DFT results

1. free-standing (101) slab of polar orthorhombic (Pca21) Hf0.5Zr0.5O2 with 8 cation layers, [001] polar axis, layer-by-layer Hf/Zr ordering, biaxial strain ε = +3%, adsorbate-free: r²SCAN+rVV10 (remark: not checked against measurements; it may have no barrier to the lower form; only metastable) vertical distance from cation layer 7 to cation layer 8, counted from the surface with positive bound charge 1.611 angstrom
2. free-standing (011) slab of polar orthorhombic (Pca21) HfO2 with 8 cation layers, polar axis along c, 4 H2O adsorbed on each surface and 1 H⁺ transferred from the positive to the negative surface per 37 Å² cell: r²SCAN+rVV10 (remark: not checked against measurements) vertical distance from cation layer 7 to cation layer 8, counted from the surface with positive bound charge 1.719 angstrom